FeCo (space group Imma) | DFT-r2SCAN | ρλ along the worst axis 8.99 ×10⁻¹⁶ Ω m² | current spin polarisation P 64 %